Computed values

crystal, space group, system, method, theoretical smallest direct gap [eV]
ordered Ge0.25Si0.75O2, "Cmmm, #65", -0.8% biaxial strain in the (001) plane, LDA, 3.898